First-principles data

formula	space group	theory	result
rhombohedral AuS2V	R-3m, No. 166	r2SCAN meta-GGA	normalized volume derivative of the magnetic moment, (V/M)(dM/dV) 0.77; bulk modulus B 56.9 GPa
tetragonal KTbTe4	P4/nbm, No. 125	r2SCAN+rVV10	electron eff. mass (ab plane) 0.40 m₀; conduction-band effective mass along c 7.2 m₀
trigonal Mg6PdRh2	P-3m1, No. 164	r2SCAN meta-GGA	Rh 4d PDOS at EF (states/eV/Rh atom) 0.24; Pd 4d PDOS at EF (states/eV/Pd atom) 0.066
K3ReO2(CN)4	P-1	r2SCAN meta-GGA	electron effective mass along a direction 6° from [001] 6.7 m₀; effective mass mn* for electrons 10° away from [1−10] 14 m₀; effective mass mn* for electrons 22° away from [111] 26 m₀